Simulation summary

Compound, Space group, Case, Theory, Remark, Result
monoclinic hafnium(IV) oxide, No. 14, Lu dopant on a Hf site next to a S dopant on an O site (Lu_{Hf}–S_{O}), r2SCAN, the host may rearrange around Lu_Hf–S_O(+5); Lu_Hf–S_O(+5) may not be converged; the host may rearrange around S_O(+6); S_O(+6) may not be converged; a level of Lu_Hf–S_O may be missing, binding energy (positive if they attract) (Lu_Hf(-1) + S_O(+6) → Lu_Hf–S_O(+5)) 1.74 eV
gallium mononitride, -, Be dopant on a Ga site next to F in an interstitial position (Be_{Ga}–F_{i}), r2SCAN, Be_Ga–F_i(+1) can rearrange into a lower defect; Be_Ga–F_i can rearrange into a lower defect; F_i can rearrange into a lower defect, binding energy (positive if they attract) (Be_Ga(0) + F_i(+1) → Be_Ga–F_i(+1)) 1.53 eV
α-aluminum(III) oxide, -, H in an interstitial position next to H in an interstitial position (H_{i}–H_{i}), HSE06, a lower state of H_i–H_i(+3) may be missing, binding energy (positive if they attract) (Fermi level at the valence band's top) 0.51 eV
cubic diindium trioxide, -, C dopant on an O site next to a Ti dopant on an In site (C_{O}–Ti_{In}), HSE06, the host may rearrange around C_O–Ti_In(+5); C_O–Ti_In(+5) may not be converged; C_O(+6) may not be converged, binding energy (positive if they attract) (Fermi level at mid-gap) -0.72 eV